- bare Si(100), with buckled dimers (p(2×2)), band of the Si-Si stretch of Si bonded to three C and Si (mixed with the motion of the slab's own bonds; one mode per cell) at the reacting site after the step SiMe3Cl → SiMe3* + Cl*, 1.2 nm² cell: rev-vdW-DF2 (remark: the product may have lower forms) mean bond distance of the stretching bonds 2.358 Å
- Q³ α-cristobalite SiO₂(101) surface (4.9 SiOH nm⁻²), band of the O-H stretch of hydrogen-bonded OH bonded to Mo (one mode per cell) at the reacting site after the step O-MoCl4* + H2O → O-MoCl3(OH)* + HCl (earlier: MoCl5 binds at O-H and loses Cl as HCl), 1.6 nm² cell: r2SCAN+rVV10 (remark: the product may have lower forms) mean bond distance of the stretching bonds 1.001 Å, Cartesian spring constant between the bonded atoms along the internuclear axis 32.3 eV/Å², H···O H-bond distance 1.63 Å